Simulation summary

Q: What does r²SCAN give for cleavage on the (311) plane of RuAl (Pm-3m) (cut between atomic planes 0.45 Å apart, with Ru outermost on one side and Al on the other)?
A: The areal density of broken bonds is 74.6 per nm² and the constrained (uniaxial-strain) modulus M normal to the plane is 371 GPa.

Q: What does r²SCAN give for cleavage along the (01-12) plane of hexagonal carborundum (No. 186) (4H polytype, a corrugated cut whose sides interlock by 0.10 Å, with C outermost on one side and Si on the other)?
A: The areal density of broken bonds is 17.1 per nm² and the constrained (uniaxial-strain) modulus M normal to the plane is 485 GPa.